Computed values

Crystal	Space group	System	Method	Remark	Highest zone-center phonon frequency [cm⁻¹]
Sc6TaSbO2	Fm-3m	on the lattice of Sc6TaNbO2	SevenNet-0 (machine-learned potential)	without LO-TO splitting	293
Cd2HgMgSe4	Pmm2	on the lattice of Cd2HgMgS4	MACE-MPA-0 (machine-learned potential)	without LO-TO splitting	335
BeInAlTeSe3	P1	-	r²SCAN+D3(BJ)-ATM	without LO-TO splitting	469
MgScCu2	Fm-3m	-	SevenNet-l3i5 (machine-learned potential)	without LO-TO splitting	249
Pb3Zn2S5	C2/m	-	PBEsol	without LO-TO splitting	349
Sr2TaNO3	Cmcm	-1.2% biaxial strain in the (010) plane	r²SCAN	without LO-TO splitting	1005
ZrPdNiSi2	I-4m2	-	SevenNet-0 (machine-learned potential)	without LO-TO splitting	527
MgLa3N	Pm-3m	-	MACE-MPA-0 (machine-learned potential)	without LO-TO splitting	153
NbCo4Al	F-43m	-1.5% uniaxial strain along [001]	MACE-MPA-0 (machine-learned potential)	without LO-TO splitting	343
HfSnS4	P3m1	+4.5% uniaxial strain along [1-100]	rVV10	without LO-TO splitting	323
SrTiF6	Fm-3m	-	PBEsol	without LO-TO splitting	634
Na3InI2Cl4	P-1	+3% biaxial strain in the (001) plane	r²SCAN	without LO-TO splitting	217